Relaxed structures from a DFT study of HfCp2Cl2 adsorbed on bare Ru(0001)

They can include metastable forms and reference structures, such as a clean host or a free molecule. Learned potentials proposed many of the starting structures, and made any amorphous part.

A slab (C10Cl2H10HfRu64), relaxed in r2SCAN+rVV10 with the first 32 atoms held:
87
Lattice="10.788 0 0 -5.394 9.3427 0 0 0 27" pbc="T T F"
Ru 0 1.557 5
Ru 2.697 1.557 5
Ru 5.394 1.557 5
Ru 8.091 1.557 5
Ru -1.349 3.893 5
Ru 1.349 3.893 5
Ru 4.045 3.893 5
Ru 6.743 3.893 5
Ru -2.697 6.229 5
Ru 0 6.229 5
Ru 2.697 6.229 5
Ru 5.394 6.229 5
Ru -4.045 8.564 5
Ru -1.349 8.564 5
Ru 1.349 8.564 5
Ru 4.045 8.564 5
Ru 1.349 0.779 7.126
Ru 4.045 0.779 7.126
Ru 6.743 0.779 7.126
Ru 9.44 0.779 7.126
Ru 0 3.114 7.126
Ru 2.697 3.114 7.126
Ru 5.394 3.114 7.126
Ru 8.091 3.114 7.126
Ru -1.349 5.45 7.126
Ru 1.349 5.45 7.126
Ru 4.045 5.45 7.126
Ru 6.743 5.45 7.126
Ru -2.697 7.786 7.126
Ru 0 7.786 7.126
Ru 2.697 7.786 7.126
Ru 5.394 7.786 7.126
Ru 8.092 1.545 9.239
Ru 0.002 1.559 9.227
Ru 2.705 1.56 9.247
Ru 1.353 3.891 9.249
Ru 6.746 3.883 9.214
Ru -2.693 6.235 9.219
Ru 0.008 6.226 9.243
Ru 2.707 6.228 9.242
Ru 5.401 6.231 9.248
Ru -1.338 8.568 9.25
Ru 4.054 8.554 9.231
Ru 5.399 1.542 9.254
Ru -1.339 3.89 9.254
Ru 4.058 3.89 9.263
Ru -4.035 8.565 9.265
Ru 1.359 8.56 9.266
Ru 4.079 0.803 11.292
Ru 6.707 0.784 11.285
Ru 0.017 3.135 11.299
Ru 2.73 3.123 11.279
Ru 5.405 3.099 11.291
Ru 8.066 3.134 11.269
Ru -1.366 5.426 11.284
Ru 6.766 5.396 11.264
Ru 1.325 5.452 11.279
Ru -2.667 7.748 11.324
Ru 2.674 7.75 11.31
Ru 0.02 7.801 11.283
Ru 1.37 0.847 11.371
Ru 9.398 0.807 11.363
Ru 4.02 5.444 11.351
Ru 5.428 7.846 11.384
C 9.592 0.084 13.439
C 9.869 1.486 13.412
C 0.542 1.66 13.39
C 1.149 0.365 13.454
C 5.476 8.655 13.461
Hf 5.968 6.068 13.637
Cl 3.347 6.301 13.559
Cl -2.495 7.183 13.732
H 9.2 2.239 13.812
H 1.03 2.551 13.771
H 3.278 9.022 13.838
H 2.109 0.206 13.921
H 6.481 2.886 13.945
H 5.525 8.033 14.408
C 6.329 3.733 14.601
H 4.118 3.78 14.809
H -2.397 4.5 14.94
C 5.079 4.197 15.07
C 7.333 4.566 15.142
C 5.312 5.301 15.928
C 6.706 5.528 15.973
H 4.555 5.871 16.446
H -3.58 6.308 16.525

A slab (C10Cl2H10HfRu64), relaxed in r2SCAN+rVV10 with the first 32 atoms held:
87
Lattice="10.788 0 0 -5.394 9.3427 0 0 0 27" pbc="T T F"
Ru 0 1.557 5
Ru 2.697 1.557 5
Ru 5.394 1.557 5
Ru 8.091 1.557 5
Ru -1.349 3.893 5
Ru 1.349 3.893 5
Ru 4.045 3.893 5
Ru 6.743 3.893 5
Ru -2.697 6.229 5
Ru 0 6.229 5
Ru 2.697 6.229 5
Ru 5.394 6.229 5
Ru -4.045 8.564 5
Ru -1.349 8.564 5
Ru 1.349 8.564 5
Ru 4.045 8.564 5
Ru 1.349 0.779 7.126
Ru 4.045 0.779 7.126
Ru 6.743 0.779 7.126
Ru 9.44 0.779 7.126
Ru 0 3.114 7.126
Ru 2.697 3.114 7.126
Ru 5.394 3.114 7.126
Ru 8.091 3.114 7.126
Ru -1.349 5.45 7.126
Ru 1.349 5.45 7.126
Ru 4.045 5.45 7.126
Ru 6.743 5.45 7.126
Ru -2.697 7.786 7.126
Ru 0 7.786 7.126
Ru 2.697 7.786 7.126
Ru 5.394 7.786 7.126
Ru 2.704 1.545 9.235
Ru -1.345 3.896 9.248
Ru 1.352 3.886 9.233
Ru 4.048 3.878 9.207
Ru 6.75 3.88 9.248
Ru -0.001 6.225 9.248
Ru 2.697 6.231 9.234
Ru 5.399 6.229 9.246
Ru -4.035 8.56 9.235
Ru -1.336 8.564 9.232
Ru 1.354 8.56 9.247
Ru 5.406 1.548 9.269
Ru -0.002 1.554 9.252
Ru 8.096 1.552 9.258
Ru -2.695 6.231 9.263
Ru 4.058 8.551 9.25
Ru 4.066 0.784 11.302
Ru 6.726 0.789 11.282
Ru 9.449 0.81 11.287
Ru 2.712 3.124 11.272
Ru 5.379 3.095 11.285
Ru 8.11 3.089 11.286
Ru -0.011 3.168 11.282
Ru -1.312 5.448 11.291
Ru 1.329 5.444 11.295
Ru 4.002 5.408 11.256
Ru 6.741 5.402 11.326
Ru 0.006 7.759 11.279
Ru 2.69 7.806 11.35
Ru 1.316 0.815 11.36
Ru -2.674 7.782 11.369
Ru 5.419 7.754 11.384
C 0.591 0.25 13.41
C -2.522 9.11 13.434
C 1.895 0.842 13.462
C -3.205 7.851 13.46
C 6.102 8.107 13.454
Cl 6.483 4.993 13.743
Hf 4.236 6.226 13.692
Cl 2.896 8.412 13.723
H -0.296 0.762 13.765
H 1.826 4.081 13.844
H -1.494 9.234 13.763
H 2.117 1.826 13.855
H -2.779 6.986 13.947
H 5.621 7.716 14.403
C 2.486 4.578 14.544
H 4.25 3.223 14.675
C 3.745 4.122 14.997
H 1.345 6.424 15.001
C 2.22 5.816 15.166
C 4.243 5.068 15.926
C 3.307 6.121 16.024
H 5.188 5.006 16.444
H 3.4 7.003 16.64

A slab (C10Cl2H10HfRu64), relaxed in rev-vdW-DF2 with the first 32 atoms held:
87
Lattice="10.8452 0 0 -5.4226 9.3922 0 0 0 27.1431" pbc="T T F"
Ru 0 1.565 5.026
Ru 2.711 1.565 5.026
Ru 5.423 1.565 5.026
Ru 8.134 1.565 5.026
Ru -1.356 3.914 5.026
Ru 1.356 3.914 5.026
Ru 4.066 3.914 5.026
Ru 6.779 3.914 5.026
Ru -2.711 6.262 5.026
Ru 0 6.262 5.026
Ru 2.711 6.262 5.026
Ru 5.423 6.262 5.026
Ru -4.066 8.609 5.026
Ru -1.356 8.609 5.026
Ru 1.356 8.609 5.026
Ru 4.066 8.609 5.026
Ru 1.356 0.783 7.164
Ru 4.066 0.783 7.164
Ru 6.779 0.783 7.164
Ru 9.49 0.783 7.164
Ru 0 3.131 7.164
Ru 2.711 3.131 7.164
Ru 5.423 3.131 7.164
Ru 8.134 3.131 7.164
Ru -1.356 5.479 7.164
Ru 1.356 5.479 7.164
Ru 4.066 5.479 7.164
Ru 6.779 5.479 7.164
Ru -2.711 7.827 7.164
Ru 0 7.827 7.164
Ru 2.711 7.827 7.164
Ru 5.423 7.827 7.164
Ru -0.005 1.563 9.302
Ru 2.718 1.557 9.279
Ru 5.432 1.556 9.317
Ru 8.138 1.562 9.305
Ru -1.352 3.916 9.295
Ru 1.358 3.906 9.281
Ru 4.069 3.9 9.254
Ru 6.784 3.902 9.298
Ru -2.712 6.263 9.312
Ru -0.003 6.259 9.294
Ru 2.711 6.262 9.285
Ru 5.427 6.263 9.294
Ru -4.057 8.607 9.283
Ru -1.343 8.609 9.277
Ru 1.359 8.605 9.291
Ru 4.08 8.595 9.298
Ru 6.755 0.794 11.341
Ru 2.724 3.146 11.332
Ru 5.406 3.11 11.346
Ru 8.151 3.11 11.347
Ru -0.008 3.181 11.345
Ru 4.023 5.444 11.322
Ru 0.006 7.799 11.339
Ru 1.322 0.819 11.422
Ru 4.078 0.785 11.363
Ru 9.494 0.807 11.35
Ru 6.772 5.431 11.39
Ru -1.322 5.473 11.353
Ru 1.336 5.472 11.357
Ru -2.686 7.821 11.424
Ru 2.706 7.843 11.407
Ru 5.451 7.804 11.446
C 0.686 0.295 13.491
C 2.016 0.838 13.521
C -3.201 7.88 13.517
C -4.676 8.192 13.516
C -2.462 9.117 13.491
Cl 2.967 8.635 13.722
Cl 6.438 5.053 13.809
Hf 4.238 6.377 13.751
H -0.178 0.841 13.874
H 2.279 1.822 13.909
H -1.433 9.199 13.851
H 1.81 4.239 13.95
H -2.807 6.994 14.011
H 5.677 7.807 14.474
C 2.459 4.775 14.642
H 4.217 3.409 14.88
H 1.312 6.658 14.984
C 3.709 4.334 15.146
C 2.187 6.05 15.198
C 4.197 5.326 16.041
C 3.26 6.39 16.07
H 5.135 5.283 16.589
H 3.344 7.306 16.65

A slab (C10Cl2H10HfRu64), relaxed in vdW-DF2 with the first 32 atoms held:
87
Lattice="11.1785 0 0 -5.5893 9.6809 0 0 0 27.9774" pbc="T T F"
Ru 0 1.613 5.181
Ru 2.795 1.613 5.181
Ru 5.589 1.613 5.181
Ru 8.384 1.613 5.181
Ru -1.398 4.034 5.181
Ru 1.398 4.034 5.181
Ru 4.191 4.034 5.181
Ru 6.987 4.034 5.181
Ru -2.795 6.455 5.181
Ru 0 6.455 5.181
Ru 2.795 6.455 5.181
Ru 5.589 6.455 5.181
Ru -4.191 8.874 5.181
Ru -1.398 8.874 5.181
Ru 1.398 8.874 5.181
Ru 4.191 8.874 5.181
Ru 1.398 0.807 7.384
Ru 4.191 0.807 7.384
Ru 6.987 0.807 7.384
Ru 9.782 0.807 7.384
Ru 0 3.227 7.384
Ru 2.795 3.227 7.384
Ru 5.589 3.227 7.384
Ru 8.384 3.227 7.384
Ru -1.398 5.647 7.384
Ru 1.398 5.647 7.384
Ru 4.191 5.647 7.384
Ru 6.987 5.647 7.384
Ru -2.795 8.068 7.384
Ru 0 8.068 7.384
Ru 2.795 8.068 7.384
Ru 5.589 8.068 7.384
Ru 1.412 4.026 9.535
Ru 0.008 6.458 9.533
Ru 0.005 1.61 9.586
Ru 2.799 1.607 9.583
Ru 5.605 1.614 9.591
Ru 8.392 1.609 9.576
Ru -1.384 4.034 9.575
Ru 4.191 4.033 9.589
Ru 6.994 4.03 9.575
Ru -2.792 6.448 9.587
Ru 2.8 6.45 9.616
Ru 5.592 6.458 9.595
Ru -4.186 8.871 9.579
Ru -1.395 8.871 9.584
Ru 1.403 8.864 9.589
Ru 4.203 8.861 9.598
Ru 4.242 0.832 11.67
Ru 6.984 0.823 11.687
Ru 9.764 0.857 11.676
Ru 2.782 3.229 11.686
Ru 5.607 3.207 11.683
Ru 8.395 3.229 11.698
Ru 0.004 3.259 11.686
Ru -1.361 5.631 11.686
Ru 1.351 5.614 11.749
Ru 7.024 5.593 11.676
Ru 0 8.043 11.682
Ru 5.614 8.078 11.733
Ru 1.414 0.829 11.769
Ru 4.233 5.602 11.769
Ru -2.764 8.065 11.765
Ru 2.776 8.12 11.771
C 6.009 8.317 13.996
C 0.602 0.081 14.072
C 1.992 0.374 14.095
C -3.836 7.734 14.065
C -2.871 8.777 14.089
H -0.188 0.776 14.319
Hf 2.035 5.956 14.257
H -3.643 6.698 14.305
H 2.429 1.31 14.407
H 5.146 7.826 14.416
H -1.844 8.67 14.402
Cl 4.385 5.186 14.452
Cl 2.454 8.389 14.479
H 0.112 3.386 14.68
H -1.133 5.755 14.853
C 0.433 4.22 15.284
C -0.231 5.48 15.377
C 1.566 4.257 16.144
H 2.277 3.458 16.291
C 0.491 6.288 16.302
H 0.245 7.299 16.587
C 1.604 5.536 16.772
H 2.353 5.877 17.469
